crystal & space group & case & theory & remark & surface energy [J/m²] \\
\hline
CrZrTaC3 & Imm2, orthorhombic & (010) slab, 6.7 Å thick film & HSEsol & doubtful: it includes the strain energy of another functional's geometry & 1.90 \\